| Formula | Symmetry | Theory | Formation energy per atom [eV atom⁻¹] |
|---|---|---|---|
| La3Mn2N6 | I4/mmm | r²SCAN | -1.12 |